WC gives TiPtNiAl3 intermetallic (Amm2) a DOS near EF (about ±0.2 eV) of 0.512 states/eV per atom.
DFT (PBEsol) predicts that hafnium zirconium nitride (HfZr2N3) (Immm) has a formation energy per atom of -1.97 eV per atom.
DFT (PBE) predicts that a Mo substitutional on Ti in NbTiCN (R3m) (1 out of 7) has a DOS near EF (about ±0.4 eV) of 0.364 states/eV per atom.
DFT (PBEsol) gives AgLi2Na2Cl3Br2 (Imm2) a volume of 20.9 A^3/atom.
r2SCAN meta-GGA predicts that Ag2Cu2SO (Cmm2) (remark: doubtful: the cell and its end members may not have kept one structure) has an enthalpy of mixing ΔH_mix from the P-43m end members Ag4SO and Cu4SO of -26.23 meV/atom.
DFT-LDA predicts that a free-standing 2D crystal of CdTeMoO6 (P-421m) (2 layers thick) has a calculated bandgap of 3.00 eV. Measurements on bulk CdTeMoO6 (tetragonal, P-421m) find a band gap of 3.59 eV.
r2SCAN meta-GGA gives the (010) surface of Pd2SiGe (Pmc21) (18.5 Å film) a γ_surf of 1.62 J/m2.
DFT (PBE) predicts that a free-standing 2D crystal of strontium lead tin oxide (SrPb2Sn3O6) has an average distance from each atom to its closest neighbor of 2.295 Å, a thickness between the outermost atoms of 2.308 Å, a lattice parameter a of 5.675 Å, a lattice constant b of 17.02 Å, a mean bond length at the Pb site for 4-fold coordination of 2.309 Å and a mean bond length at the Sr site for 4-fold coordination of 2.365 Å.